According to HISS+SOC, the (100) surface of Ba2MgB2S6 (C2/m) (5.0 Å film) has a theoretical band gap E_g of 3.60 eV.